r²SCAN+rVV10 gives plumboselite (Pb$_3$O$_2$(SeO$_3$)) a density ρ of 8.08 g/cm³, an energy relative to competing phases of -19 meV atom⁻¹ and a cohesive energy E$_c$ of 4.15 eV atom⁻¹. Experiment gives it a density of 7.952 g/cm³ (plumboselite, orthorhombic, X-ray density).

DFT-r2SCAN predicts that Heusler MgNi$_2$Sn has a density ρ of 7.58 g/cm³, an energy relative to competing phases of 14 meV atom⁻¹, a cohesive energy E$_c$ of 3.80 eV atom⁻¹ and an electronic density of states at the Fermi level N(E$_F$) of 0.48 per eV per atom.

DFT-r2SCAN gives KHClF [Ima2] a density ρ of 2.02 g/cm³, an energy relative to competing phases of 22 meV atom⁻¹ and a cohesive energy E$_c$ of 3.28 eV atom⁻¹.

DFT-r2SCAN gives K$_2$Lu$_3$Zn$_6$Ge$_4$ [P3m1] a density ρ of 6.40 g/cm³, an energy relative to competing phases of 61 meV atom⁻¹, a cohesive energy E$_c$ of 3.01 eV atom⁻¹ and an electronic density of states at the Fermi level N(E$_F$) of 0.24 per eV per atom.

DFT-r2SCAN gives NaTa(BO$_3$)$_2$ [R$\bar{3}$] a density ρ of 4.88 g/cm³, an energy relative to competing phases of 20 meV atom⁻¹ and a cohesive energy E$_c$ of 6.58 eV atom⁻¹.

DFT-PBEsol predicts that zuktamrurite (iron diphosphide) has a density ρ of 5.31 g/cm³. As measured, it has a density of 5.12 g/cm³ (X-ray).

DFT-r2SCAN predicts that LiTaF6 [R-3] has a density ρ of 4.73 g/cm³.

r²SCAN+rVV10 predicts that ZrRuBi [F$\bar{4}$3m] has a density ρ of 10.15 g/cm³, an energy relative to competing phases of 122 meV atom⁻¹, a cohesive energy E$_c$ of 5.43 eV atom⁻¹ and an electronic density of states at the Fermi level N(E$_F$) of 1.26 per eV per atom.